First-principles data

[r2SCAN meta-GGA] Pd₂Sc (C2/m, monoclinic): interband part of Im ε(ω) at a photon energy of 3 eV = 15, interband part of Im ε(ω) at a photon energy of 5 eV = 9.4
[r2SCAN meta-GGA] YMgZn17 (R3m): interband part of Im ε(ω) at a photon energy of 3 eV = 16, interband part of Im ε(ω) at a photon energy of 5 eV = 3.6
[r2SCAN meta-GGA] Al₄AuPd₃ (R3, rhombohedral): interband part of Im ε(ω) at a photon energy of 0.5 eV = 3.5, interband part of Im ε(ω) at a photon energy of 0.75 eV = 18, interband part of Im ε(ω) at a photon energy of 1 eV = 29, interband part of Im ε(ω) at a photon energy of 1.25 eV = 30, interband part of Im ε(ω) at a photon energy of 1.5 eV = 26, interband part of Im ε(ω) at a photon energy of 2 eV = 16
[r2SCAN+rVV10] Bi₃Rh₂Ca₃ (Cmcm, orthorhombic): interband part of Im ε(ω) at a photon energy of 3 eV = 9.8, interband part of Im ε(ω) at a photon energy of 5 eV = 7.4
[r2SCAN meta-GGA] Zn₃CuZr (P2₁/m, monoclinic): interband part of Im ε(ω) at a photon energy of 0.5 eV = 81, interband part of Im ε(ω) at a photon energy of 0.75 eV = 59, interband part of Im ε(ω) at a photon energy of 1 eV = 44, interband part of Im ε(ω) at a photon energy of 1.25 eV = 34, interband part of Im ε(ω) at a photon energy of 1.5 eV = 23, interband part of Im ε(ω) at a photon energy of 2 eV = 16
[r2SCAN meta-GGA] Al₂Ag₅ (P-1, triclinic): interband part of Im ε(ω) at a photon energy of 3 eV = 8.7, interband part of Im ε(ω) at a photon energy of 5 eV = 3.6
[r2SCAN+U] InFe₃Sr₄O₁₂ (Im-3m, cubic): interband part of Im ε(ω) at a photon energy of 0.5 eV = 12, interband part of Im ε(ω) at a photon energy of 0.75 eV = 4.0, interband part of Im ε(ω) at a photon energy of 1 eV = 3.0, interband part of Im ε(ω) at a photon energy of 1.25 eV = 3.6, interband part of Im ε(ω) at a photon energy of 1.5 eV = 4.3, interband part of Im ε(ω) at a photon energy of 2 eV = 2.7
[r2SCAN meta-GGA] Rh₂La₃Si₃ (Cmcm, orthorhombic): interband part of Im ε(ω) at a photon energy of 3 eV = 14, interband part of Im ε(ω) at a photon energy of 5 eV = 7.5
[r2SCAN meta-GGA] InAg₂TeSe₄ (I-4m2, tetragonal): interband part of Im ε(ω) at a photon energy of 3 eV = 11, interband part of Im ε(ω) at a photon energy of 5 eV = 7.5
[r2SCAN meta-GGA] GaPd₂SrSb (P4/nmm, tetragonal): interband part of Im ε(ω) at a photon energy of 0.5 eV = 49, interband part of Im ε(ω) at a photon energy of 0.75 eV = 48, interband part of Im ε(ω) at a photon energy of 1 eV = 31, interband part of Im ε(ω) at a photon energy of 1.25 eV = 20, interband part of Im ε(ω) at a photon energy of 1.5 eV = 16, interband part of Im ε(ω) at a photon energy of 2 eV = 9.1
[r2SCAN meta-GGA] RhCo₂YSi₂ (Imma, orthorhombic): interband part of Im ε(ω) at a photon energy of 0.5 eV = 41, interband part of Im ε(ω) at a photon energy of 0.75 eV = 39, interband part of Im ε(ω) at a photon energy of 1 eV = 30, interband part of Im ε(ω) at a photon energy of 1.25 eV = 35, interband part of Im ε(ω) at a photon energy of 1.5 eV = 31, interband part of Im ε(ω) at a photon energy of 2 eV = 18
[r2SCAN meta-GGA] LaBeH5 (Imm2): interband part of Im ε(ω) at a photon energy of 0.5 eV = 0.21, interband part of Im ε(ω) at a photon energy of 0.75 eV = 0.29, interband part of Im ε(ω) at a photon energy of 1 eV = 0.35, interband part of Im ε(ω) at a photon energy of 1.25 eV = 0.44, interband part of Im ε(ω) at a photon energy of 1.5 eV = 1.5, interband part of Im ε(ω) at a photon energy of 2 eV = 1.9
[r2SCAN meta-GGA] Ba2MgSbO6 (Fm-3m): interband part of Im ε(ω) at a photon energy of 0.5 eV = 6.8, interband part of Im ε(ω) at a photon energy of 0.75 eV = 3.5, interband part of Im ε(ω) at a photon energy of 1 eV = 1.2, interband part of Im ε(ω) at a photon energy of 1.25 eV = 2.0, interband part of Im ε(ω) at a photon energy of 1.5 eV = 1.1, interband part of Im ε(ω) at a photon energy of 2 eV = 0.14
[r2SCAN meta-GGA] ZnMgCaSr (P4mm, tetragonal): interband part of Im ε(ω) at a photon energy of 3 eV = 5.2, interband part of Im ε(ω) at a photon energy of 5 eV = 2.4
[r2SCAN meta-GGA] Pd8CuSb2 (Immm): interband part of Im ε(ω) at a photon energy of 3 eV = 10, interband part of Im ε(ω) at a photon energy of 5 eV = 5.7
[r2SCAN meta-GGA] SnPt₆Ba₂Sb (C2/m, monoclinic): interband part of Im ε(ω) at a photon energy of 3 eV = 9.3, interband part of Im ε(ω) at a photon energy of 5 eV = 5.5
[r2SCAN meta-GGA] ZrScGe (P4/nmm, tetragonal): interband part of Im ε(ω) at a photon energy of 3 eV = 12, interband part of Im ε(ω) at a photon energy of 5 eV = 8.8
[r2SCAN meta-GGA] PdSmSb₂ (P4/nmm, tetragonal): interband part of Im ε(ω) at a photon energy of 3 eV = 12, interband part of Im ε(ω) at a photon energy of 5 eV = 7.5
[r2SCAN+rVV10] BiPtBaAs (Cmcm, orthorhombic): interband part of Im ε(ω) at a photon energy of 3 eV = 8.8, interband part of Im ε(ω) at a photon energy of 5 eV = 8.8
[r2SCAN meta-GGA] YMg3Ag4 (P4/mmm): interband part of Im ε(ω) at a photon energy of 0.5 eV = 93, interband part of Im ε(ω) at a photon energy of 0.75 eV = 48, interband part of Im ε(ω) at a photon energy of 1 eV = 24, interband part of Im ε(ω) at a photon energy of 1.25 eV = 17, interband part of Im ε(ω) at a photon energy of 1.5 eV = 13, interband part of Im ε(ω) at a photon energy of 2 eV = 14
[r2SCAN meta-GGA] ZnAuZr (P-62m, hexagonal): interband part of Im ε(ω) at a photon energy of 0.5 eV = 48, interband part of Im ε(ω) at a photon energy of 0.75 eV = 24, interband part of Im ε(ω) at a photon energy of 1 eV = 24, interband part of Im ε(ω) at a photon energy of 1.25 eV = 31, interband part of Im ε(ω) at a photon energy of 1.5 eV = 32, interband part of Im ε(ω) at a photon energy of 2 eV = 29
[r2SCAN meta-GGA] PtNi₃ (Imm2, orthorhombic): interband part of Im ε(ω) at a photon energy of 0.5 eV = 122, interband part of Im ε(ω) at a photon energy of 0.75 eV = 57, interband part of Im ε(ω) at a photon energy of 1 eV = 39, interband part of Im ε(ω) at a photon energy of 1.25 eV = 41, interband part of Im ε(ω) at a photon energy of 1.5 eV = 38, interband part of Im ε(ω) at a photon energy of 2 eV = 23
[r2SCAN meta-GGA] MnAl5 (P-62m): interband part of Im ε(ω) at a photon energy of 0.5 eV = 84, interband part of Im ε(ω) at a photon energy of 0.75 eV = 62, interband part of Im ε(ω) at a photon energy of 1 eV = 70, interband part of Im ε(ω) at a photon energy of 1.25 eV = 69, interband part of Im ε(ω) at a photon energy of 1.5 eV = 77, interband part of Im ε(ω) at a photon energy of 2 eV = 46
[r2SCAN meta-GGA] GaRh₉Nb₂ (P4/mmm, tetragonal): interband part of Im ε(ω) at a photon energy of 0.5 eV = 68, interband part of Im ε(ω) at a photon energy of 0.75 eV = 51, interband part of Im ε(ω) at a photon energy of 1 eV = 54, interband part of Im ε(ω) at a photon energy of 1.25 eV = 50, interband part of Im ε(ω) at a photon energy of 1.5 eV = 44, interband part of Im ε(ω) at a photon energy of 2 eV = 39
[r2SCAN meta-GGA] Ta₁₀Ge₆B (P-31m, trigonal): interband part of Im ε(ω) at a photon energy of 3 eV = 16, interband part of Im ε(ω) at a photon energy of 5 eV = 12
[r2SCAN meta-GGA] CaSr₃ (Pm-3m, cubic): interband part of Im ε(ω) at a photon energy of 3 eV = 2.2, interband part of Im ε(ω) at a photon energy of 5 eV = 1.6
[r2SCAN meta-GGA] GaZnAu₂Ba (I-4m2, tetragonal): interband part of Im ε(ω) at a photon energy of 0.5 eV = 52, interband part of Im ε(ω) at a photon energy of 0.75 eV = 33, interband part of Im ε(ω) at a photon energy of 1 eV = 31, interband part of Im ε(ω) at a photon energy of 1.25 eV = 26, interband part of Im ε(ω) at a photon energy of 1.5 eV = 24, interband part of Im ε(ω) at a photon energy of 2 eV = 21
[r2SCAN+rVV10] Rb2TlTeSe (P21/m): interband part of Im ε(ω) at a photon energy of 3 eV = 4.1, interband part of Im ε(ω) at a photon energy of 5 eV = 6.0
[r2SCAN meta-GGA] CaNi2SiP (P4/nmm): interband part of Im ε(ω) at a photon energy of 0.5 eV = 48, interband part of Im ε(ω) at a photon energy of 0.75 eV = 32, interband part of Im ε(ω) at a photon energy of 1 eV = 24, interband part of Im ε(ω) at a photon energy of 1.25 eV = 20, interband part of Im ε(ω) at a photon energy of 1.5 eV = 13, interband part of Im ε(ω) at a photon energy of 2 eV = 9.6
[r2SCAN meta-GGA] CoFeYSi₂ (I-4m2, tetragonal): interband part of Im ε(ω) at a photon energy of 0.5 eV = 34, interband part of Im ε(ω) at a photon energy of 0.75 eV = 32, interband part of Im ε(ω) at a photon energy of 1 eV = 19, interband part of Im ε(ω) at a photon energy of 1.25 eV = 19, interband part of Im ε(ω) at a photon energy of 1.5 eV = 18, interband part of Im ε(ω) at a photon energy of 2 eV = 12
[r2SCAN meta-GGA] Y2PtAg (Fm-3m): interband part of Im ε(ω) at a photon energy of 0.5 eV = 106, interband part of Im ε(ω) at a photon energy of 0.75 eV = 38, interband part of Im ε(ω) at a photon energy of 1 eV = 17, interband part of Im ε(ω) at a photon energy of 1.25 eV = 11, interband part of Im ε(ω) at a photon energy of 1.5 eV = 7.3, interband part of Im ε(ω) at a photon energy of 2 eV = 3.2
[r2SCAN meta-GGA] AlAgZr₂ (I4/mmm, tetragonal): interband part of Im ε(ω) at a photon energy of 3 eV = 13, interband part of Im ε(ω) at a photon energy of 5 eV = 8.0